DFT results

Within r2SCAN meta-GGA, an O atom (neighbours Ga at 2.12 Å (which has 5 O), In at 2.12 Å (6 O), In at 2.17 Å (5 O), In at 2.18 Å (4 O); 3.75 Å from the defect) at an O vacancy holding one H (charge 0; as H on metal; the missing O was bonded to 4 In; nearest metals In at 2.1 Å, In at 2.2 Å, In at 2.6 Å, In at 2.7 Å and Ga at 3.6 Å) in low-density amorphous structure of InGaZnO4 at 5.53 grams per cubic centimetre (remark: a learned potential made the glass; this form is never the stable one in HSE06) is found to have a l = 0 component of the spin population in the atom's PAW augmentation sphere of 0.004 electrons and a np↑ − np↓ within the atomic PAW sphere of 0.053 electrons.